* Ru₂Al₃ (I4/mmm, no. 139), isolated [110] wire in vacuum, 0.44 nm in diameter,, longitudinal transport at 300 K, one 5-atom Al₃Ru₂ unit per period: RPBE on rescaled r2SCAN geometries (remark: not checked against measurements; functionals differ widely on its moments; its moments gain little, and may vanish with more k-points) ballistic conductance 1.40 G₀, ballistic conductance per cross-sectional area 0.679 ×10¹⁵ S/m², ratio to the bulk's ballistic conductance per area 1.35, ratio to the bulk's conductivity (at the same constant relaxation time) 0.727, share of the ballistic conductance in the majority spin channel 40 %
* amorphous phase of In-Ga-Zn-O with 2:1:3 cation stoichiometry, O atom (bonded to 3 In and 1 Zn; 3.59 Å from the defect) at interstitial H (charge -1; as a hydroxyl; nearest metals Zn at 2.5 Å, In at 2.7 Å, Zn at 2.7 Å, Zn at 2.8 Å and In at 3.1 Å): r2SCAN meta-GGA (remark: not checked against measurements; a learned potential made the glass; metals trap two of the electrons, and in HSE06 such forms are almost never as stable as charge +1; includes a lasting rearrangement of the glass; without the cell's charged background, about 0.2 eV higher per unit of positive charge; with the core hole its sign may differ) initial-state O 1s binding-energy shift (relative to its element's mean in the defect-free film) -0.44 eV, initial-state O 1s binding-energy shift (relative to the same atom without the defect) 0.02 eV
* clean Rh(111) single-crystal surface, ordered monolayer of the alcohol C12H26O (R-OH → RO* + ½ H2, R = dodecyl), areal density 4.6 nm⁻², 2-molecule supercell: optB88-vdW on rev-vdW-DF2 geometries (remark: not checked against measurements; noisy by about 0.05 eV) work function of the uncoated surface 5.47 eV
* Ge on Ga's site with added H near the interface of Al2O3 on GaN(0001), 3.5 Å deep in GaN, interface 1, Ga-face (0001) GaN/Al₂O₃: HISS (remark: one site in one model; the passivant doesn't stay bonded at the defect; its depth differs with its charge; the same calculation in HSE06 missed its lab check) transition level above valence band of GaN (+2/0) 3.47 eV
* H_i defect in amorphous In-Ga oxide, cation ratio In:Ga = 2:1, 180-atom supercell, sample 2: HISS + transition-state theory with r2SCAN prefactors (remark: a learned potential made the glass; the activation energy is too high, to judge by measurements) log10 of the defect's diffusivity in cm²/s (charge +1, at 100 °C) -17.2
* the gas-phase protolysis Al(CH3)2Cl + CH3CH2OH → Al(CH3CH2O)(CH3)Cl + CH4: transition-state theory with Eckart tunneling on ωB97M-V//ωB97X-D3(BJ) (remark: this method missed its lab check on rates; overstated, as the saddle lies below the reactants) log10 of the rate constant in cm³ molecule⁻¹ s⁻¹ (100 °C, high-pressure limit) -12.2, log10 of the rate constant in cm³ molecule⁻¹ s⁻¹ (200 °C, high-pressure limit) -12.8, log10 of the rate constant in cm³ molecule⁻¹ s⁻¹ (300 °C, high-pressure limit) -13.1, log10 of the rate constant in cm³ molecule⁻¹ s⁻¹ (400 °C, high-pressure limit) -13.4
* aqueous cleavage of the Ga-O bond of Ga(OH)2(H2O)-OZn(OH)(H2O)2 (a cluster model of an oxide of In, Ga, Zn or Sn, such as IGZO or ITO) by HF with H3O⁺, microsolvated by 3 additional H2O, c(preassociated etchant) = 1 mol/L, entering ligand first adds to the metal center: PBE0-D3(BJ)/SMD//B3LYP-D4 (remark: this method missed its lab check; the change with temperature is unreliable; the metal has fewer neighbors than in many solids, so may react far more easily than its film; the metal may hold too few waters; ωB97M-V's barriers on metals are below measured ones; forms with a further bridge, which can be much lower, were left out) log10 of the Eyring rate per bond in s⁻¹ (80 °C, 1 mol/L of preassociated etchant) 5.7
* AlN (wurtzite, overall cation-site occupancy: Mg 25%, Hf 25%, dopants in full columns along c), unstrained Al₂₄Mg₁₂Hf₁₂N₄₈ supercell: r2SCAN+rVV10 mean Bader charge of Al 2.50 e, mean Bader charge of Mg 1.70 e, mean Bader charge of Hf 2.34 e, mean Bader charge of N -2.26 e